{"compound": "zinc-blende gallium arsenide", "system": "vacancy-H pair (V(As)–H(i)), charge +2, C3v symmetry", "method": "HSE06 at r²SCAN's lattice", "d(H–Ga) at the defect (64-atom host supercell, 1 k-point) [Å]": 1.612}
{"compound": "cubic gallium antimonide", "system": "vacancy-H pair (V(Sb)–H(i)), charge +2, C3v symmetry", "method": "HSE06 at r²SCAN's lattice", "d(H–Ga) at the defect (64-atom host supercell, 1 k-point) [Å]": 1.591}